DFT results

r2SCAN run on La2PdCu3 (Fmmm) finished: permittivity at 633 nm (ε1) = -4.4, permittivity at 633 nm (ε2) = 7.7
r2SCAN run on Sc₃Al₄ (Immm, #71) finished: interband ε2 (3 eV) = 12, interband ε2 (5 eV) = 9.4
r2SCAN run on Zr₂Pd₂Bi (P4/mbm, #127) finished: reflectance (450 nm) = 58 %, reflectance (550 nm) = 58 %, reflectance (633 nm) = 54 %, reflectance (650 nm) = 54 %
r2SCAN run on Zr₂Pd₂AgAuIn₂ (P4̄m2, #115) finished: wavelength (dip in reflectance) = 470 nm, reflectance (dip in reflectance) = 39 %
r2SCAN run on KNaAl2O(AsO4)2 (Pnma) finished: mean electron mass = 0.49 m_e
r2SCAN+rVV10 run on Y₆Ge₃TeS₂ (C2/m, #12) finished: states at the Fermi level per eV per atom of its element (Y 4d) = 0.17, states at the Fermi level per eV per atom of its element (Ge 4s) = 0.001, states at the Fermi level per eV per atom of its element (Ge 4p) = 0.20, states at the Fermi level per eV per atom of its element (Te 5s) = 0.001, states at the Fermi level per eV per atom of its element (Te 5p) = 0.057, states at the Fermi level per eV per atom of its element (S 3p) = 0.039
r2SCAN run on La2Pd4InAs3 (P-4m2) finished: mean Bader basin volume (La) = 21.9 Å³, mean Bader basin volume (Pd) = 19.6 Å³, mean Bader basin volume (In) = 19.3 Å³, mean Bader basin volume (As) = 20.4 Å³
r2SCAN run on HfCuIn (Cmcm, #63) finished: colour CIELAB (L*) = 78, colour CIELAB (a*) = -1, colour CIELAB (b*) = 3, colour CIELAB (C*) = 3
HSE06 run on C₄H₁₂CuN₈ (P1̄, #2) finished: calculated band gap = 3.03 eV
r2SCAN run on Ti2Ru3Ge (Cmmm) finished: mean Bader basin volume (Ti) = 8.9 Å³, mean Bader basin volume (Ru) = 17.8 Å³, mean Bader basin volume (Ge) = 13.2 Å³
r2SCAN run on Ac₃PaP₂N₈ (P3̄m1, #164) finished: electrons per atom (filled shells, Ac 6d) = 1.2, band centre from the valence band top (filled shells, Ac 6d) = -2.77 eV, electrons per atom (filled shells, Ac 5f) = 0.4, band centre from the valence band top (filled shells, Ac 5f) = -2.24 eV, electrons per atom (filled shells, Pa 6d) = 1.9, band centre from the valence band top (filled shells, Pa 6d) = -4.21 eV
r2SCAN+U run on CeMnO(AsO4) (C2/c) finished: distance to the next valence band of its spin = 0.00 eV, distance to the valence top of the other spin = 2.80 eV
r2SCAN shifted to the HSE06 gap run on P₂TeO₇ (P1̄, #2) finished: refractive index at long wavelengths = 1.76, electronic permittivity = 3.11, refractive index at 589 nm = 1.79, birefringence at long wavelengths = 0.129, birefringence at 589 nm = 0.140, Abbe number = 39
r2SCAN+U run on SrMnF₄ (Cmc2₁, #36) finished: field gradient Vzz (Sr) = 8.21 ×10²¹ V/m², field gradient's asymmetry (Sr) = 0.15, quadrupole coupling size (Sr) = 60.5 MHz, highest NQR line (Sr) = 10.1 MHz, field gradient Vzz (Mn) = 2.21 ×10²¹ V/m², field gradient's asymmetry (Mn) = 0.14
r2SCAN run on In (P4₁32, #213) finished: states at the Fermi level per eV per atom of its element (In 5s) = 0.12, states at the Fermi level per eV per atom of its element (In 5p) = 0.27
r2SCAN+rVV10 run on Na₃InU₃Se₈ (R3̄m, #166) finished: mean Bader basin volume (Na) = 9.6 Å³, mean Bader basin volume (In) = 17.8 Å³, mean Bader basin volume (U) = 21.8 Å³, mean Bader basin volume (Se) = 36.9 Å³